DFT results

monoclinic Cu₂RuO₅ (P2/m, #10); r²SCAN; enthalpy of formation: -0.8 eV/atom
hexagonal Ba₃O₂(O₂) (P6₃/mmc, #194); r²SCAN; enthalpy of formation: -2.4 eV/atom
cubic Cs₂CdGe₄ (F4̄3m, #216); r2SCANh; enthalpy of formation: -0.1 eV/atom
cubic MoReO₆ (Pn3̄, #201); r2SCAN+U; enthalpy of formation: -1.9 eV/atom
orthorhombic ScCr₂Co (Pmma, #51); r²SCAN; enthalpy of formation: -0.1 eV/atom
tetragonal NiAlGe₂ (P4/nmm, #129), no spin; r²SCAN; enthalpy of formation: -0.2 eV/atom
orthorhombic BaZrSe₃ (Cmc2₁, #36); r2SCAN+rVV10; enthalpy of formation: -1.9 eV/atom
monoclinic AlSi₅B₂₃ (Cm, #8); r2SCAN+rVV10; enthalpy of formation: 0.0 eV/atom
Mg5Ga2O8 (P-3m1), no spin; r²SCAN; enthalpy of formation: -2.7 eV/atom
monoclinic HfMo₂O₆ (P2₁/c, #14); r²SCAN; enthalpy of formation: -2.6 eV/atom
triclinic CuMoTe₂S₆ (P1̄, #2); r2SCAN+rVV10; enthalpy of formation: -0.3 eV/atom
monoclinic Ti₂TaS₅ (C2/m, #12); r2SCAN+rVV10; enthalpy of formation: -1.5 eV/atom